Simulation summary

| Crystal | Space group | Case | Functional | Remark | Result |
|---|---|---|---|---|---|
| h-BN | P6<sub>3</sub>/mmc, No. 194 | B antisite on the N site paired with Mg incorporated on the B sublattice, at the measured lattice, charge +2, spin 1/2, about Cs symmetry, nucleus: B with 2 N at 1.42 to 1.48 Å, 2.9 Å from the atom with the most spin, mean of 2 alike | HSE06 hybrid DFT | in a test radical the isotropic part was over 25% off the all-electron value | isotropic ¹¹B hyperfine coupling a -0.15 MHz; axial ¹¹B hyperfine coupling b (A∥ = a + 2b) 4.97 MHz |
| cubic La2O3 | Ia-3 | Pd on La's site, on the 8a site with 6 O neighbours at a mean 2.45 Å | r2SCAN meta-GGA | this charge state isn't settled | Bader charge of the Pd atom (defect charge +4) 1.52 e; Bader charge of the Pd atom (defect charge +3) 1.62 e; Bader charge of the Pd atom (defect charge -1) 0.82 e |
| bixbyite In<sub>2</sub>O<sub>3</sub> | - | Hf incorporated on the In sublattice paired with the O self-interstitial, charge -1, C1 symmetry, local vibrational mode: the 2nd highest of 5 | r2SCAN meta-GGA | - | share of the mode's kinetic energy (on an O 2.55 Å from the defect's O) 0.30; share of the mode's kinetic energy (on an O 2.49 Å from the defect's O) 0.28; share of the mode's kinetic energy (on the defect's O) 0.16; share of the mode's kinetic energy (on a nearby O) 0.05; share of the mode's kinetic energy (on an O 2.46 Å from the defect's O) 0.04; share of the mode's kinetic energy (on an O 2.64 Å from the defect's O) 0.04 |
| reaction Al(C2H5)(EtCp)* → Al(C2H5)* + (EtCp)* on Al-terminated NiAl(100) | - | - | optB88-vdW//rev-vdW-DF2 | the same calculation in rev-vdW-DF2 missed its lab check; an adsorbate's ring lies on the surface, and has nearly left its metal; no saddle, as the path falls straight to the products | energy of the proposed path's top above the adsorbed reactant 0.16 eV |